Simulation summary

rev-vdW-DF2//r2SCAN+rVV10 gives the reaction Hf(NMe2)4 → HfC8H24N4(H)* (in which the surface's O-H bond parts, with what it took from the surface in brackets; Hf(NMe2)4 = tetrakis(dimethylamido)hafnium) at a full inhibitor layer of 1,3-dimethylimidazol-2-ylidene (bound by IMe + H* → C5H9N2*; 0.8 per nm²) on amorphous HfO2 with 6.7 OH per nm² (1.19 nm² cell) (remark: not checked against measurements; one patch of a glass that a learned potential made; other bonds change too) a reaction energy (from the separated reactants to the adsorbed products) of -2.17 eV.